DFT results

HfGe (space group Fm-3m) / r2SCAN / mean linear thermal expansion (100 K): 5.2 ppm/K / mean linear thermal expansion (200 K): 7.2 ppm/K / mean linear thermal expansion (300 K): 7.7 ppm/K / mean linear thermal expansion (400 K): 7.9 ppm/K / mean linear thermal expansion (500 K): 8.0 ppm/K / mean linear thermal expansion (700 K): 8.1 ppm/K
wurtzite BeO (space group P63mc) / r2SCAN / mean linear thermal expansion (100 K): 0.2 ppm/K / mean linear thermal expansion (200 K): 2.3 ppm/K / mean linear thermal expansion (300 K): 4.8 ppm/K / mean linear thermal expansion (400 K): 6.5 ppm/K / mean linear thermal expansion (500 K): 7.6 ppm/K / mean linear thermal expansion (700 K): 8.7 ppm/K [measured: linear thermal expansion coefficient 7.6 10⁻⁶/K (298 to 973 K, 100% BeO ceramic)]
rock-salt HfN / r2SCAN / mean linear thermal expansion (1000 K): 8.4 ppm/K / mean linear thermal expansion (1300 K): 8.5 ppm/K
Ba2MnTe3 (space group Pnma) / r2SCAN+rVV10 / mean linear thermal expansion (1000 K): 15.3 ppm/K
B4Rh4Y (space group P42/nmc) / r2SCAN / mean linear thermal expansion (1000 K): 9.6 ppm/K / mean linear thermal expansion (1300 K): 9.7 ppm/K
C2TaTi (space group P4/mmm) / r2SCAN / mean linear thermal expansion (1000 K): 7.4 ppm/K / mean linear thermal expansion (1300 K): 7.6 ppm/K
Bi12GeO20 (space group I23) / r2SCAN / mean linear thermal expansion (100 K): 12.0 ppm/K / mean linear thermal expansion (200 K): 14.9 ppm/K / mean linear thermal expansion (300 K): 16.0 ppm/K / mean linear thermal expansion (400 K): 16.5 ppm/K / mean linear thermal expansion (500 K): 16.7 ppm/K / mean linear thermal expansion (700 K): 17.0 ppm/K [measured: linear thermal expansion coefficient 16.8 10⁻⁶/K (cubic)]
Mg3O8V2 (space group Cmce) / r2SCAN / mean linear thermal expansion (100 K): 2.5 ppm/K / mean linear thermal expansion (200 K): 6.3 ppm/K / mean linear thermal expansion (300 K): 8.2 ppm/K / mean linear thermal expansion (400 K): 9.2 ppm/K / mean linear thermal expansion (500 K): 9.8 ppm/K / mean linear thermal expansion (700 K): 10.4 ppm/K